First-principles data

When a Pd substitutional on Al (Pd_{Al}) in wurtzite aluminum nitride (P6₃mc, hexagonal) (growth conditions chosen to minimise the dopant's formation energy, chemical potentials of -0.13 eV (Pd) and -2.23 eV (Al) referenced to the elements) is calculated with r2SCAN with HSE06 band edges (remark: not checked against measurements), the E_form at the VBM (q = +2) is 3.36 eV, the E_form at the VBM (q = +1) is 3.84 eV, the E_form at the VBM (q = 0) is 5.27 eV, the E_form at the VBM (q = -1) is 8.05 eV, the E_form at the VBM (q = -2) is 11.80 eV and the formation energy (E_F = E_g/2) is 5.25 eV.
We ran r2SCAN+rVV10 with HSE06 band edges + a hydrogenic model with r2SCAN's band mass on a P substitutional on Te (P_{Te}) in zinc telluride (ZnTe) (F4̄3m, cubic) (growth conditions chosen to minimise the dopant's formation energy, chemical potentials of -0.38 eV (P) and -0.89 eV (Te) referenced to the elements) (remark: not checked against measurements) and found that its E_form at the VBM (q = 0) is 1.02 eV.
We ran r2SCAN with HSE06 band edges on a Pb substitutional on Si (Pb_{Si}) in sinoite (disilicon dinitride oxide) (growth conditions chosen to minimise the dopant's formation energy, chemical potentials of 0 eV (Pb) and -1.69 eV (Si) referenced to the elements) (remark: not converged with the cell's size; not checked against measurements) and found that its E_form at the VBM (q = 0) is 5.64 eV, its E_form at the VBM (q = -2) is 13.12 eV and its formation energy (E_F = E_g/2) is 5.64 eV.
We ran r2SCAN with HSE06 band edges on a Re substitutional on Ge (Re_{Ge}) in ordered Ge₀.₂₅Si₀.₇₅ (P4̄m2, tetragonal) (ordered alloy, at the chemical-potential limit that minimizes the defect formation energy, μ_Re = -1.16 eV and μ_Ge = 0 eV referenced to the elements) (remark: the defect may not keep this charge in a larger cell; not checked against measurements) and found that its E_form at the VBM (q = -2) is 5.93 eV.
When an Al substitutional on Ge (Al_{Ge}) in quartz-type germanium dioxide (growth conditions chosen to minimise the dopant's formation energy, chemical potentials of -6.76 eV (Al) and -3.08 eV (Ge) referenced to the elements) is calculated with r2SCAN with HSE06 band edges (remark: not converged with the cell's size; not checked against measurements), the E_form at the VBM (q = +3) is -0.82 eV.
When W in an interstitial position (Wᵢ) in diamond cubic silicon (Fd3̄m, cubic) (under the most favourable growth conditions for the dopant, Δμ_W = -0.93 eV relative to the elemental phase) is calculated with r2SCAN with HSE06 band edges (remark: a lower state may be missing; the defect may not keep this charge in a larger cell; an unsure finite-size correction; not checked against measurements), the E_form at the VBM (q = +3) is 4.62 eV.
We ran r2SCAN with HSE06 band edges on Zr on Si's site in α-Si3N4 (P31c) (on the 6c site with 4 N neighbours at a mean 1.74 Å, in the growth that favours it most, with chemical potentials relative to the elements of -2.88 eV for Zr and -1.6 eV for Si) (remark: not converged with the cell's size; an unsure finite-size correction; not checked against measurements) and found that its E_form at the VBM (q = -3) is 18.17 eV and its E_form at the VBM (q = -4) is 24.02 eV.
When a S substitutional on P (S_{P}) in B3 aluminum phosphide (growth conditions chosen to minimise the dopant's formation energy, chemical potentials of -2.07 eV (S) and -1.49 eV (P) referenced to the elements) is calculated with r2SCAN with HSE06 band edges + a hydrogenic model with r2SCAN's band mass (remark: not checked against measurements), the E_form at the VBM (q = 0) is 0.90 eV.
We ran r2SCAN with HSE06 band edges + a hydrogenic model with r2SCAN's band mass on a Si substitutional on Ga (Si_{Ga}) in alpha-gallium oxide (R3̄c, rhombohedral) (growth conditions chosen to minimise the dopant's formation energy, chemical potentials of -2.39 eV (Si) and -0.17 eV (Ga) referenced to the elements) (remark: not checked against measurements) and found that its E_form at the VBM (q = 0) is 2.01 eV.
We ran r2SCAN+rVV10 with HSE06 band edges on an O substitutional on S (O_{S}) in hexagonal cadmium sulfide (growth conditions chosen to minimise the dopant's formation energy, chemical potentials of -1.98 eV (O) and -0.92 eV (S) referenced to the elements) (remark: not checked against measurements) and found that its E_form at the VBM (q = +2) is 1.37 eV, its E_form at the VBM (q = 0) is 0.60 eV and its formation energy (E_F = E_g/2) is 0.60 eV.
We ran r2SCAN with HSE06 band edges on Ni in an interstitial position (Niᵢ) in cubic boron arsenide (under the most favourable growth conditions for the dopant, Δμ_Ni = -0.82 eV relative to the elemental phase) (remark: a lower state may be missing; not checked against measurements) and found that its E_form at the VBM (q = 0) is 3.49 eV and its formation energy (E_F = E_g/2) is 3.49 eV.
We ran r2SCAN with HSE06 band edges on interstitial Cu in rutile SnO2 (P42/mnm) (in the growth that favours it most, with chemical potentials relative to the elements of 0 eV for Cu) (remark: a lower state may be missing; an unsure finite-size correction; not checked against measurements) and found that its E_form at the VBM (q = +3) is -2.74 eV.
We ran r2SCAN with HSE06 band edges on a Ca substitutional on C (Ca_{C}) in 4H-silicon carbide (at the 2b Wyckoff position, CN = 4 (Si), d_avg = 1.88 Å, growth conditions most favourable for incorporation, Δμ(Ca) = -0.63 eV, Δμ(C) = -0.03 eV, zero = pure element) (remark: not converged with the cell's size; not checked against measurements) and found that its E_form at the VBM (q = +2) is 7.52 eV, its E_form at the VBM (q = +1) is 9.19 eV, its E_form at the VBM (q = 0) is 11.36 eV, its E_form at the VBM (q = -1) is 13.80 eV, its E_form at the VBM (q = -2) is 16.93 eV and its formation energy (E_F = E_g/2) is 10.66 eV.
We ran r2SCAN with HSE06 band edges on Ru on Hf's site in monoclinic HfO2 (P21/c) (in the growth that favours it most, with chemical potentials relative to the elements of 0 eV for Ru and -7.82 eV for Hf) (remark: not checked against measurements) and found that its E_form at the VBM (q = -4) is 18.37 eV and its formation energy (E_F = E_g/2) is 1.48 eV.
We ran r2SCAN with HSE06 band edges on a S substitutional on O (S_{O}) in ordered Hf₀.₅Zr₀.₅O₂ (Cmmm, orthorhombic) (at the 4j Wyckoff position with 2 Hf and 1 Zr nearest neighbors averaging 2.10 Å, under the most favorable growth conditions for the defect, Δμ_S = -0.11 eV and Δμ_O = -2.95 eV with respect to the pure elements) (remark: the host itself is unstable; the chemical potentials are unsure; not checked against measurements) and found that its E_form at the VBM (q = +4) is -5.61 eV, its E_form at the VBM (q = +2) is -1.12 eV, its E_form at the VBM (q = +1) is 0.43 eV, its E_form at the VBM (q = 0) is 1.87 eV and its formation energy (E_F = E_g/2) is 1.87 eV.
We ran r2SCAN with HSE06 band edges on a S substitutional on O (S_{O}) in hafnon (hafnium silicate) (growth conditions chosen to minimise the dopant's formation energy, chemical potentials of 0 eV (S) and -3.12 eV (O) referenced to the elements) (remark: an unsure finite-size correction; not checked against measurements) and found that its E_form at the VBM (q = +4) is -3.22 eV.
When S on As's site in zinc-blende AlAs (F-43m) (in the growth that favours it most, with chemical potentials relative to the elements of -2.07 eV for S and -1.25 eV for As) is calculated with r2SCAN with HSE06 band edges + a hydrogenic model with r2SCAN's band mass (remark: not checked against measurements), the E_form at the VBM (q = 0) is 1.26 eV.
When a Se substitutional on S (Se_{S}) in 2H-molybdenum disulfide (growth conditions chosen to minimise the dopant's formation energy, chemical potentials of 0 eV (Se) and -0.35 eV (S) referenced to the elements) is calculated with r2SCAN+rVV10 with HSE06 band edges (remark: not checked against measurements), the E_form at the VBM (q = 0) is 0.02 eV and the formation energy (E_F = E_g/2) is 0.02 eV.
We ran r2SCAN+rVV10 with HSE06 band edges on a Zn substitutional on As (Zn_{As}) in arsenic triselenide (As₂Se₃) (C2/m, monoclinic) (Wyckoff 4i, first shell of 6 Se, mean neighbour distance 2.68 Å, at the chemical-potential limit most favourable to the defect (Zn: -1.66 eV, As: -0.31 eV, zero = pure element)) (remark: not checked against measurements) and found that its E_form at the VBM (q = +1) is 1.39 eV, its E_form at the VBM (q = -1) is 0.92 eV and its formation energy (E_F = E_g/2) is 0.39 eV.
When a Co substitutional on Al (Co_{Al}) in ordered Ga₀.₁₂₅Al₀.₈₇₅N (Cm, monoclinic) (chemically ordered alloy, host site 2a with 4-fold N coordination, d_avg = 1.90 Å, in the growth limit that most favors the defect, μ_Co = -0.12 eV and μ_Al = -2.23 eV vs. the elements) is calculated with r2SCAN with HSE06 band edges (remark: not checked against measurements), the E_form at the VBM (q = +2) is 1.09 eV, the E_form at the VBM (q = +1) is 1.50 eV, the E_form at the VBM (q = 0) is 2.58 eV, the E_form at the VBM (q = -1) is 4.97 eV, the E_form at the VBM (q = -2) is 10.27 eV and the formation energy (E_F = E_g/2) is 2.36 eV.
We ran r2SCAN+rVV10 with HSE06 band edges on C in an interstitial position (Cᵢ) in rhombohedral germanium telluride (under the most favourable growth conditions for the dopant, Δμ_C = 0 eV relative to the elemental phase) (remark: a lower state may be missing; not checked against measurements) and found that its E_form at the VBM (q = -2) is 3.57 eV and its formation energy (E_F = E_g/2) is 2.85 eV.
We ran r2SCAN with HSE06 band edges on a Ni substitutional on Y (Ni_{Y}) in Al₃N₄Y (Cm, monoclinic) (ordered alloy, at the chemical-potential limit that minimizes the defect formation energy, μ_Ni = 0 eV and μ_Y = -2.89 eV referenced to the elements) (remark: the host itself is unstable; the chemical potentials are unsure; an unsure finite-size correction; not checked against measurements) and found that its E_form at the VBM (q = +4) is -1.13 eV.
We ran r2SCAN with HSE06 band edges on a B atom occupying a Zn lattice site in ZnSe (under the most favourable growth conditions for the dopant, Δμ_B = -0.17 eV and Δμ_Zn = -1.4 eV relative to the elemental phases) (remark: not checked against measurements) and found that its E_form at the VBM (q = +1) is 0.18 eV, its E_form at the VBM (q = -1) is 5.06 eV and its formation energy (E_F = E_g/2) is 1.39 eV.
We ran r2SCAN with HSE06 band edges on F on O's site in cubic SrTiO3 (Pm-3m) (in the growth that favours it most, with chemical potentials relative to the elements of -5.22 eV for F and -4.68 eV for O) (remark: not checked against measurements) and found that its E_form at the VBM (q = +1) is -3.25 eV and its formation energy (E_F = E_g/2) is -1.58 eV.